First-principles data

With r2SCAN+rVV10, we obtain for a surface Hf atom (bonded to 4 O and 2 F, and to Cl of the adsorbate; 0.9 Å below the adsorbate-free surface's top heavy atom) beside reacted HCl (split into Cl (on Hf) and H (on O)) on fluorinated m-HfO2(001) with 7.6 bridging F/nm² (surface coverage 0.95 nm⁻²) (remark: one of several forms of this termination; the surface is metastable, as it has a lower form; other products may be lower) a shortest Hf–O bond length of 2.03 Å, a longest Hf–O bond length of 2.30 Å, a shortest Hf–F bond length of 2.08 Å, a longest Hf–F bond length of 2.10 Å and a Hf(surface)-Cl(adsorbate) bond distance of 2.44 Å.
Calculations on the etch step (*CH2)SiF(CH3)2 + HCl(g) → *CH3 + SiClF(CH3)2(g) (HCl breaking the last Si-C back bond) on α-cristobalite SiO2(101) with 4.9 single silanols per nm² (1.63 nm² cell) with transition-state theory on HSE06-D3(BJ)//r2SCAN+rVV10 (remark: r2SCAN+rVV10 missed its lab check on barriers) yield a log10(r/s⁻¹) for barrier crossing per vacant site from the gas at 1 Torr and 25 °C of -21.8, a log10(r/s⁻¹) for barrier crossing per vacant site from the gas at 1 Torr and 250 °C of -11.4, a log10(r/s⁻¹) for barrier crossing per vacant site from the gas at 1 Torr and 600 °C of -5.8, a log10 of the rate constant in s⁻¹ for passage from the adsorbed state through the TS at 25 °C of -18.4, a log10 of the rate constant in s⁻¹ for passage from the adsorbed state through the TS at 250 °C of -5.3 and a log10 of the rate constant in s⁻¹ for passage from the adsorbed state through the TS at 600 °C of 1.7.